Simulation summary

Formula & Space group & System & Theory & Remark & Result \\
\hline
ZrTiSn & P4/nmm & - & PET-OMAD-S (machine-learned potential) & - & lowest optical phonon at the zone centre (negative if imaginary) 85.71 cm⁻¹ \\
cubic MgRh$_2$ & Fd$\bar{3}$m, #227 & - & SG4 & doubtful: it includes the strain energy of another functional's geometry & formation energy -0.17 eV per atom \\
tetragonal Y$_4$Ru$_3$In & P4/mmm, #123 & - & DFT (r2SCAN) & - & density of states within about 0.4 eV of the Fermi level 0.525 states/eV per atom \\
tetragonal Ag$_4$CuIn & P4/mmm, #123 & (110) surface plane, 8.4 Å slab & r²SCAN+D3(BJ) & - & surface energy 1.25 J/m² \\